Formula, Space group, Functional, 450 nm reflectance [%], 550 nm reflectance [%], 633 nm reflectance [%], 650 nm reflectance [%]
Sc₂HfRh₅Si₂, "P4/mbm, #127", r2SCAN, 45, 43, 48, 49
CrRh₂, "P6₃/mmc, #194", r2SCAN, 69, 70, 69, 70
Ag6AuSn, Pmm2, r2SCAN, 68, 77, 79, 80
YAuZn₂, "Cmcm, #63", r2SCAN, 53, 48, 56, 57